Computed values

formula; symmetry; theory; theoretical energy gap [eV]
SrNb2O4; Pbcm; DFT-HSE06; 1.9